Calculated properties

PET-MAD-S 1.6 (machine-learned potential) gives aluminum nitride an arithmetic mean of the Voigt and Reuss shear moduli of 126.5 GPa, a Young's modulus (Voigt–Reuss–Hill average) of 311.4 GPa, a c<sub>11</sub> of 378.6 GPa, a c<sub>12</sub> of 118.0 GPa, a c<sub>13</sub> of 96.52 GPa and a c<sub>33</sub> of 358.0 GPa. Measurements on it find a shear modulus of 126 GPa (ceramic, hot-pressed), a Young's modulus of 330 GPa (commercial ceramic), a C11 of 410 GPa, a C12 of 145 GPa (wurtzite), a C13 of 100 GPa (wurtzite, 300 K) and a C33 of 395 GPa (hexagonal, single crystal, 298 K). LDA gives GaSc<sub>2</sub>Y<sub>2</sub>N<sub>5</sub> (space group C2/m) (remark: doubtful: it includes the strain energy of another functional's geometry) an enthalpy of formation of -1.73 eV per atom. r2SCAN gives Sc<sub>2</sub>CdO<sub>4</sub> (space group I-4) a V/N of 17.1 Å³/atom. PBE predicts that RuNi (space group P4/mmm) has a V/N of 12.4 Å³/atom. WC gives NiHfSi<sub>2</sub> (space group Pmn2<sub>1</sub>) a density of states within about 0.2 eV of the Fermi energy of 0.296 states/eV per atom. HSE06@PBE gives In3Al3P2As4 (space group Cm) a computed lowest direct bandgap of 1.645 eV. PBE+D3(BJ) gives SbNbAs2Cl2 (space group P3m1) a lattice constant a of 3.496 angstrom, a lattice parameter c of 12.77 angstrom, a mass density of 5.347 g/cc and an average nearest-neighbour interatomic distance of 2.682 angstrom. PBEsol predicts that NiIr<sub>2</sub> (space group P-3m1) (lattice parameters set to Co<sub>2</sub>Ni values) has a density of states within about 0.2 eV of the Fermi energy of 0.932 states/eV per atom and an average electron speed at the Fermi level of 5.155 10⁵ m/s.